Simulation summary

Within r2SCAN, the (116) facet of Sr$_3$Pd$_2$Cu$_4$As$_6$ (#119) is found to have a vacuum work function of 3.81 eV.

Within perturbation theory (r²SCAN), Th3As4 (I-43d) (temperature: 600, bands: hse06, carriers: holes, doping: 19) is found to have an optical dielectric constant (AMSET input) of 19.8.